Compound  Space group  Theory  Magnetic moment [μB per atom]
monoclinic Hg$_{3}$Te$_{2}$S  Cc  r2SCAN+rVV10  0.00